Computed values

Compound, Case, Functional, Remark, "Standard Gibbs energy change (ΔG°, 25 °C) [kJ/mol]"
"aqueous conversion of [Bi(H2PO4)2(H2O)4]⁺ (distorted pentagonal pyramidal, singlet, ligand bound by 2 phosphoryl O, protonated at phosphoryl O ×4) to [Bi(H2PO4)2(H2O)5]⁺ (pentagonal bipyramidal, singlet, ligand bound by 2 phosphoryl O, protonated at phosphoryl O ×4)", "balanced by liquid water; ligand, in any protonation state: phosphate", ωB97M-V/SMD//B3LYP-D4 with no outer waters, not checked against measurements, 13.9
"aqueous conversion of [Ta(C6H5O3)(OH)4] (distorted octahedral, singlet, ligand bound by 1 carbonyl O and 1 phenolic O) to [TaO(C6H5O3)(OH)2] (square pyramidal, singlet, ligand bound by 1 carbonyl O and 1 phenolic O)", "balanced by liquid water; ligand, in any protonation state: maltolate", PBE0-D3(BJ)/SMD//B3LYP-D4 with no outer waters, not checked against measurements, 10.4